Calculated properties

With DFT (PBEsol), we obtain for an iron-for-aluminum substitution (FeAl) in Ti3W3Al2C4 [P-3m1] (25% Fe-doped) a near-Fermi-level density of states (DOS, window half-width ≈ 0.4 eV) of 0.410 states/eV per atom, a spin polarisation in the vicinity of the Fermi level of -3.39 %, a total magnetization of the cell of 1.559 Bohr magnetons and a highest spin moment of any atom of 1.851 Bohr magnetons. Calculations on Bi substituting for Te in HgTe [F-43m] (25% Bi) with DFT (PBE) yield a lattice parameter a of 6.693 Å, an average distance from the dopant site to its 4 nearest neighbors of 2.884 Å and a relative change in volume per atom of 1.613 %. Calculations on a neutral Sb vacancy (next to 4 In) in In4Ga3As4Sb3 [P1] (28-atom cell) with DFT (PBEsol) yield a calculated electronic gap between occupied and empty levels of 0.000 eV. With DFT (PBE), we obtain for CoAg2Al5 [P-3m1] a near-Fermi-level density of states (DOS, window half-width ≈ 0.4 eV) of 0.441 states/eV per atom, a spin polarisation in the vicinity of the Fermi level of -11.24 % and a highest spin moment of any atom of 0.652 Bohr magnetons. With DFT (PBE), we obtain for the (11-20) surface of NbP [P-6m2] (8.3 Å film) a γ_surf of 2.3 J m⁻². Calculations on ordered PbS0.5Se0.5 [R-3m] with DFT (PBEsol) yield a volume of 27 A^3/atom. Calculations on a sheet of TaNb3Se8 with DFT (PBEsol) yield a work function Φ of 5.5 eV. Calculations on Cs2SnBr2I4 [I4/mmm] with vdW-DF2 (remark: doubtful: it includes the strain energy of another functional's geometry) yield a formation enthalpy of -1.4 eV atom⁻¹. With DFT (r2SCAN), we obtain for a (110)-oriented surface of TiCo2Mn [Fm-3m] (film thickness 8.0 Å) (remark: doubtful) a work function Φ of 4.5 eV. Calculations on GaBSbP [I212121] with DFT (PBE) yield an excess enthalpy over a mechanical mixture of P-4m2 GaBP2 and P-4m2 GaBSb2 of 32.78 meV atom⁻¹. Calculations on the (11-20) surface of Cd2STe [R3m] (4.4 Å film) with DFT (PBE) yield a γ_surf of 0.2 J m⁻². Calculations on a neutral oxygen interstitial (O_i) in ordered Al0.5In0.5GaO3 [R3] (simulation box of 40 atoms) with DFT (r2SCAN) yield a calculated widest DOS gap near the Fermi level EF of 2.920 eV and a calculated electronic gap between occupied and empty levels of 2.920 eV. Calculations on MnFe2Co [P4mm] with rev-vdW-DF2 yield a calculated bandgap of 0.0 eV. Calculations on a neutral N interstitial in φ-AgIn2 [I4/mcm] (24-atom cell) with DFT (PBE) yield a maximum host-atom displacement Δr_max of 0.300 Å. With DFT (PBEsol), we obtain for a (111)-oriented surface of AuBi2 [Fm-3m] (film thickness 16.4 Å) (remark: doubtful: it includes the strain energy of another functional's geometry) a γ_surf of 0.6 J m⁻². With DFT (PBEsol), we obtain for ordered SnS1.25Te0.5Se0.25 [Cm] a volume of 26 A^3/atom. Calculations on the (11-20) surface of Pb4SnTe5 [R-3m] (9.1 Å film) with vdW-DF-C09 yield an IP of 4.7 eV. With DFT (PBEsol), we obtain for a sheet of Ge4H (with F for the outermost H) an avg. NN distance rNN of 2.175 Å, a distance between the outermost atomic planes of 14.06 Å and a dNN between a substituted site and the rest of the film of 1.759 Å. With DFT-LDA, we obtain for a nitrogen-for-oxygen substitution (NO) (site 3 of 3) in RuIr3O8 [C2/m] (6.25% N-doped) a near-Fermi-level density of states (DOS, window half-width ≈ 0.4 eV) of 0.441 states/eV per atom. With DFT (r2SCAN), we obtain for LaLu2YO6 [Pm] (remark: doubtful: it includes the strain energy of another functional's geometry) a formation enthalpy of -3.9 eV atom⁻¹. Calculations on YCd4SbSO3 [P4mm] with MACE-MPA-0 (machine-learned potential) yield a volume of 20 A^3/atom. Calculations on a gallium-for-lead substitution (GaPb) (site 2 of 4) in PbSiC2 [P3m1] (25% Ga-doped) with revPBE yield a calculated widest DOS gap near the Fermi level EF of 0.302 eV and a calculated electronic gap between occupied and empty levels of 0.000 eV. With DFT (r2SCAN), we obtain for Hf3Ta2C5 [Immm] (remark: doubtful: it includes the strain energy of another functional's geometry) a formation enthalpy of -1.0 eV atom⁻¹. Calculations on a neutral nitrogen vacancy defect (VN) (next to 1 Ge and 2 Si) in ordered Ge0.5Si2.5N4 [I-4] (simulation box of 28 atoms) with DFT (PBEsol) yield a total magnetization of the cell of 1 Bohr magnetons and a highest spin moment of any atom of 0.069 Bohr magnetons.